DFT results

Formula	Symmetry	Functional	Electronic band gap at the r2SCAN level without SOC [eV]
Li5TaO5	C2/m	r2SCAN	4.33
K3Sn5Cl3F10	Cmcm	r2SCAN	3.44
Sr5Ga2F16	Ccce	r2SCAN	7.35
CdSn2S3	Imm2	r2SCAN	0.52
BaGa2SnS6	C2/c	r2SCAN	0.77
BaSb2F12	P-1	r2SCAN	5.91
Ba2Be2HfO6	R-3m	r2SCAN	5.29
monoclinic NbO(PO4)	P21/c	r2SCAN	3.09
YInSn2Br8	P2/m	r2SCAN	2.02
BiScTeO6	P-31c	r2SCAN	2.63
Li2Ti2CoIrGe2	P-4m2	r2SCAN	1.21
Sc3Ga5O12	Ia-3d	r2SCAN	4.23
Hg(NO3)I	Pnma	r2SCAN	2.75
Rb3CaPb2Br9	P-3m1	r2SCAN	3.32
ZnSb4(NH3)6S7	P-1	r2SCAN	2.07
CaB4Se7	Pmn21	r2SCAN	2.63
Zn4O3S	I-42m	r2SCAN	1.33
Rb6AuH2Cl3	C2/m	r2SCAN	3.25
KBa3BiO6	R-3c	r2SCAN	2.28
CaYbBr4	C2/m	r2SCAN	1.04
Mg3Si9B36C	R3m	r2SCAN	1.22
C6H12O4S	P21	r2SCAN	4.31
Li2ThSnS4	P2/m	r2SCAN	1.25
Sr2GaO3Cl	P4/nmm	r2SCAN	3.09